Q: What does rev-vdW-DF2 give for Ga substituting for Ge in GeTe2 [I-4] (1 in 10) (remark: doubtful: it includes the strain energy of another functional's geometry)?
A: The substitution energy E_sub is -0.59 eV.